Computed values

With r²SCAN, we obtain for a Pt-on-Pd substitution (PtPd) in Pb2 Pd1 (space group I4/mcm) (12.5% Pt doping) an electronic DOS in a window of about ±0.4 eV centered on the Fermi energy of 0.444 states/eV per atom.
With GGA-PBEsol, we obtain for the (11-20) surface of NiAs-type PdSb (8.2 Å thick film) (remark: doubtful) an electronic DOS in a window of about ±0.2 eV centered on the Fermi energy of 0.461 states/eV per atom.
Calculations on the (11-20) surface of Ag1 Br2 Cu1 (space group P3m1) (8.3 Å thick film) with GGA-PBEsol yield an ionization potential (IP) of 5.34 eV.
With GGA-PBEsol, we obtain for C3 Hf2 N2 Nb1 Ti2 (space group Imm2) a volume per atom of 10.8 Å3/atom.
Calculations on the (0001) surface of Ba1 Sn3 (space group P63/mmc) (5.4 Å thick film) with PBE+D3(BJ) (remark: doubtful) yield an electronic DOS in a window of about ±0.2 eV centered on the Fermi energy of 0.498 states/eV per atom.
Calculations on a sheet of ordered Sn0.75Ge0.25S1.25Se0.75 with HSE (remark: doubtful) yield an ionization potential (IP) of 6.53 eV.
Calculations on a (111) film of Ag2 O1 (thickness of about 11 Å, with substitution of the outermost O by S) with HSE06+D3(BJ) yield a CBM depth below vacuum of 4.19 eV.
Calculations on Ge substituting for Sb in SbNbS4 (space group P-6m2) (25% Ge) with rVV10 yield an electronic DOS in a window of about ±0.4 eV centered on the Fermi energy of 0.588 states/eV per atom.